Formula; Symmetry; System; Method; Result
Rb₄PtAs₂; R3̄m; pressurized to 3 GPa; r²SCAN; average DOS within approximately ±0.2 eV of the Fermi level 0.931 states/eV per atom
Sc₃CoGa₃Ge₂; P6̄2m; -1.5% axial strain in the [11̄00] direction; HSE; "average DOS within approximately ±0.2 eV of the Fermi level 0.204 states/eV per atom; energy relative to the unstrained structure 2.084 meV atom⁻¹; tension-positive uniaxial stress -2.642 GPa"
Ca2PdAu3In2; P3m1; at 4 GPa; HSE; average DOS within approximately ±0.2 eV of the Fermi level 0.371 states/eV per atom
Fe3C; R-3c; -; r²SCAN; "average DOS within approximately ±0.2 eV of the Fermi level 0.498 states/eV per atom; DOS spin polarization near EF -54.09 %; largest local magnetic moment (spin contribution) 2.427 Bohr magnetons"
NbTa₂Fe₃; P4/mmm; -; OFR2; "average DOS within approximately ±0.2 eV of the Fermi level 0.751 states/eV per atom; DOS spin polarization near EF 64.38 %; largest local magnetic moment (spin contribution) 1.291 Bohr magnetons"
A15 Zr₃Au; -; +3% (111) biaxial strain; rev-vdW-DF2; average DOS within approximately ±0.2 eV of the Fermi level 1.077 states/eV per atom
Zr₃TaSn₂; P3̄m1; -; HSE; average DOS within approximately ±0.2 eV of the Fermi level 0.383 states/eV per atom
fcc copper; -; +1.5% axial strain in the [001] direction; HLE17; "average DOS within approximately ±0.2 eV of the Fermi level 0.251 states/eV per atom; average Fermi velocity 13.13 10⁵ m/s"